α-tin (1 1 0) (Fd3̄m, no. 227), H-terminated 18.8 Å slab by PBE (remark: doubtful) → N(E) within ~0.2 eV of EF 0.022 states/eV per atom
In₃GaAlP₅ (112̄0) (R3m, no. 160), 4.0 Å thick film by PBEsol → E_surf 0.60 J m-2
NbWSe₄ (P6̄m2, no. 187) by LDA → N(E) within ~0.4 eV of EF 0.398 states/eV per atom
WZ indium(III) phosphide, Se_P, site fraction 1/18 by PBEsol → unit-cell edge length a 4.172 Å, lattice constant c 6.828 Å, mean distance between the dopant and its 4 nearest neighbours 2.715 Å, atomic volume change ΔΩ/Ω0 1.369 %
ZrMo₃Te₈ (Pm, no. 6), In_Mo (site 2 of 3), site fraction 1/6 by rVV10 → unit-cell edge length a 6.803 Å, unit-cell parameter b 3.711 Å, lattice constant c 13.48 Å, mean distance between the dopant and its 8 nearest neighbours 3.097 Å, atomic volume change ΔΩ/Ω0 4.077 %
Al₄P₃As (Amm2, no. 38), Sn_P (site 2 of 2), site fraction 1/18 by r2SCAN → unit-cell edge length a 3.938 Å, unit-cell parameter b 7.802 Å, lattice constant c 11.17 Å, mean distance between the dopant and its 4 nearest neighbours 2.611 Å, atomic volume change ΔΩ/Ω0 1.620 %
Ga3NAs2 (I-4m2) by PET-OMat-S (machine-learned potential) → volume per atom 19.1 Å^3/atom
MnCr2O4 (F-43m) by PW91+U → maximum spin magnetic moment on a single atom 4.556 μB
NbMoAl₁₀ (R3̄, no. 148), Mn_Mo, site fraction 1/4 by PBE → substitution energy 0.79 eV
NbVC (P3m1) by PET-OMat-S (machine-learned potential) (remark: without LO-TO splitting) → highest phonon wavenumber at q = 0 (without LO–TO splitting) 614 1/cm
VSnTe4 (P2/m), neutral C interstitial, 24-atom cell, from the pure elements by MACE-MPA-0 (machine-learned potential) (remark: doubtful: it includes the strain energy of another functional's geometry) → formation enthalpy 2.59 eV
HgCdSTe (112̄0) (P3m1, no. 156), 4.4 Å thick film by PBEsol → E_surf 0.17 J m-2
Cd₃S₂Se (112̄0) (P3m1, no. 156), 4.3 Å thick film by HSE06 → ionisation energy 6.51 eV
B1 niobium monocarbide by PBE → unit-cell edge length a 4.486 Å, D_calc 7.722 g/cm^3, average nearest-neighbour interatomic distance 2.243 Å, avg. distance from Nb to its 6 NNs 2.243 Å [expt.: a = 4.47 Å (fcc, 298 K), density 7.78 g/cm³ (theoretical density)]
Au5As (R32) by PBE → N(E) within ~0.4 eV of EF 0.349 states/eV per atom
Ti₃MoN₂ (1 0 0) (Imm2, no. 44), 8.3 Å thick film by r2SCAN → average nearest-neighbour interatomic distance 2.022 Å, slab thickness between the outermost nuclei 6.654 Å, minimum atomic pair distance r_min 1.982 Å